crystal & symmetry & functional & mean Bader charge (Sr) [e] & mean Bader charge (Pt) [e] & mean Bader charge (Zn) [e] & mean Bader charge (Al) [e] \\
\hline
SrPtZn$_{2}$Al & Imm2, no. 44 & DFT (r2SCAN) & 1.40 & -2.10 & -0.26 & 1.22 \\